PrAl2Si2 (P-3m1), (10-11) surface, 12.7 Å film by PBEsol → density of states within about 0.2 eV of the Fermi level 1.521 states/eV per atom, spin polarisation near the Fermi level 80.59 %, largest spin moment on one atom 2.130 μB
orthorhombic Ir2Ti2Gd (Fmmm, orthorhombic) by HSE06 → density of states within about 0.4 eV of the Fermi level 0.556 states/eV per atom, spin polarisation near the Fermi level 9.89 %, largest spin moment on one atom 7.339 μB
α-As2Te3, Mn dopant on a Te site (site 3 of 3), 1 of 18 replaced by HSE06 (remark: doubtful: the moment doesn't fit the electron count, so bands are partly filled on this k-mesh) → calculated widest gap near the Fermi level 0.359 eV, calculated gap between filled and empty levels 0.000 eV, net spin moment of the cell 4 μB, largest spin moment on one atom 4.337 μB [measured: undoped As2Te3 (monoclinic, C2/m): band gap 1.0 eV (0 K)]
monoclinic KCrC4H4O10 (C2/m, monoclinic), neutral vacant O site (site 1 of 3), 40-atom host supercell by r2SCAN+rVV10 → net spin moment of the cell 6 μB, largest spin moment on one atom 2.540 μB
Cs4IrS2O2 (P-1) by r2SCAN (remark: doubtful: the cell and its end members may not have kept one structure) → energy of mixing from Cs4IrO4 and Cs4IrS4 in the C2/m structure -1.274 meV/atom
hexagonal Sr6SiSn2(10-10) surface (P-62m, hexagonal), 7.5 Å thick film by PET-MAD-S 1.6 (machine-learned potential) → surface energy 0.67 J/m2
rhombohedral Zn2CdS3(11-20) surface (R3m, rhombohedral), 5.8 Å thick film by HSE06 → electron affinity 3.38 eV
tetragonal RuFeLaGe2 (I-4m2, tetragonal), neutral interstitial C atom, 25-atom supercell, elemental reference states by PET-OMat-S (machine-learned potential) → formation energy 1.46 eV